Within DFT-LDA, Ga_As (q = 0) (next to 4 Ga) in Ga3BNAs3 (P1, #1) (32-atom cell, from the pure elements) (remark: doubtful: it includes the strain energy of another functional's geometry) is found to have a formation enthalpy of 1.35 eV.
A neutral Ti-on-Ta antisite (next to 1 Ti and 7 W) in TiTa6W5 (Immm) (24-atom cell, from the pure elements) was studied in DFT (PBEsol), where its formation enthalpy equals 0.27 eV.
Within r2SCAN meta-GGA, V_Se (q = 0) (site 2 of 3) in ordered Cd0.5Hg0.5S0.25Se0.75 (P3m1, #156) (32-atom cell, from the pure elements) is found to have a formation enthalpy of 1.92 eV.
V_In (q = 0) (site 4 of 5) in ordered In0.875Ga0.125Te (C2, #5) (32-atom cell, from the pure elements) was studied in HSE06 hybrid DFT (remark: doubtful: it includes the strain energy of another functional's geometry), where its formation enthalpy equals 0.16 eV.
Within optB88-vdW, a neutral Nb vacancy (site 3 of 5) in Nb12Al3Sn (Pmmm) (32-atom cell, from the pure elements) (remark: doubtful: it includes the strain energy of another functional's geometry) is found to have a formation enthalpy of 2.17 eV.
A neutral Cu vacancy (7-fold site) in ScCu9Al2 (C2/m) (36-atom cell, from the pure elements) was studied in HSE06 hybrid DFT (remark: doubtful: it includes the strain energy of another functional's geometry), where its formation enthalpy equals -0.37 eV.
Cr_Li (q = 0) in a sheet of CrLiBr4 (36-atom cell, from the pure elements) was studied in DFT-LDA (remark: doubtful: it includes the strain energy of another functional's geometry), where its formation enthalpy equals 2.68 eV.
A neutral S vacancy in La3SeS2 (P-3m1) (24-atom cell, from the pure elements) was studied in AM05 (remark: doubtful: it includes the strain energy of another functional's geometry), where its formation enthalpy equals 4.96 eV.
Within TM, P_In (q = 0) (site 1 of 3) in ordered In0.875Al0.125P (Fmm2, #42) (32-atom cell, from the pure elements) (remark: doubtful: it includes the strain energy of another functional's geometry) is found to have a formation enthalpy of 2.44 eV.
V_Y (q = 0) in Ta2YN4 (Cmcm, #63) (42-atom cell, from the pure elements) was studied in r2SCAN+SOC (remark: doubtful: it includes the strain energy of another functional's geometry), where its formation enthalpy equals 4.31 eV.
V_Bi (q = 0) in Bi2Ti6As (P31m, #157) (27-atom cell, from the pure elements) was studied in HSE06 hybrid DFT (remark: doubtful: it includes the strain energy of another functional's geometry), where its formation enthalpy equals 3.44 eV.
Within DFT (PBEsol), a neutral Ta-on-W antisite in Ta3W2 (I4/mmm) (25-atom cell, W-rich) is found to have a formation enthalpy of 0.44 eV.
V_P (q = 0) in KPO2F2 (Pnma, #62) (24-atom cell, from the pure elements) was studied in r2SCAN+D3(BJ), where its formation enthalpy equals 10.78 eV.
V_Sr (q = 0) in GaZnPd2Sr (I-4m2, #119) (25-atom cell, from the pure elements) was studied in optB88-vdW (remark: doubtful: it includes the strain energy of another functional's geometry), where its formation enthalpy equals 3.36 eV.
Within vdW-DF-C09, O_i (q = 0) in AlScLa2O6 (R3, #146) (30-atom cell, from the pure elements) (remark: doubtful: it includes the strain energy of another functional's geometry) is found to have a formation enthalpy of -0.21 eV.
Within optB88-vdW, N_i (q = 0) in IrRuLa2P2O2 (P-4m2, #115) (32-atom cell, from the pure elements) (remark: doubtful: it includes the strain energy of another functional's geometry) is found to have a formation enthalpy of -0.06 eV.
V_Ru (q = 0) in AlRu2Ta3 (P4/mmm, #123) (24-atom cell, from the pure elements) was studied in PET-OMat-S (machine-learned potential), where its formation enthalpy equals 2.14 eV.
Hf_Ti (q = 0) in ordered Hf0.5Ti0.5O2 (Pnc2, #30) (24-atom cell, from the pure elements) was studied in MS1 (remark: doubtful: it includes the strain energy of another functional's geometry), where its formation enthalpy equals -1.24 eV.
V_S (q = 0) (site 2 of 5) in Zn5MgS5Se (Pm, #6) (24-atom cell, from the pure elements) was studied in r2SCAN+D4, where its formation enthalpy equals 4.35 eV.
Within r2SCAN+rVV10+SOC, Mg_Hf (q = 0) in TiHf2Mg3N6 (C2/m, #12) (36-atom cell, from the pure elements) (remark: doubtful: it includes the strain energy of another functional's geometry) is found to have a formation enthalpy of 5.19 eV.
A neutral Ba vacancy in BaHAt (P4/nmm) (24-atom cell, from the pure elements) was studied in DFT (PBEsol), where its formation enthalpy equals 6.34 eV.
V_Zn (q = 0) (site 2 of 3) in ordered Mg0.375Cd0.25Zn0.375S (Pm, #6) (32-atom cell, from the pure elements) was studied in r2SCAN+D4 (remark: doubtful: the cell, or its vacuum, may be too small for this result), where its formation enthalpy equals 3.99 eV.
V_Pt (q = 0) (site 3 of 4) in Pt9TiSc2 (P4/mmm, #123) (24-atom cell, from the pure elements) was studied in HSE06 hybrid DFT (remark: doubtful: it includes the strain energy of another functional's geometry), where its formation enthalpy equals 2.53 eV.
V_Ta (q = 0) in TiTa3Mg4N8 (R-3m, #166) (32-atom cell, from the pure elements) was studied in r2SCAN+SOC (remark: doubtful: it includes the strain energy of another functional's geometry), where its formation enthalpy equals 4.27 eV.